Calculated properties

Formula & Space group & Method & Remark & Formation energy [eV per atom] \\
\hline
tetragonal Lu$_{2}$Ba$_{3}$Se$_{6}$ & I4/mmm & r²SCAN & - & -2.20 \\
cubic BiBaS$_{3}$ & Pm-3m & LAK & - & -0.93 \\
Li2Al2SeTe3 & #5 & r²SCAN & - & -0.96 \\
Ba2Ti13O22 & Cmce & MS0 & doubtful: it includes the strain energy of another functional's geometry & -3.18 \\